Rb₂AuAsS₄ (P2₁/m)
functional: r2SCAN+rVV10
m_h* along b: 0.47 m₀
a-axis hole effective mass: 3.1 m₀
hole effective mass m_h* normal to the (001) plane: 23 m₀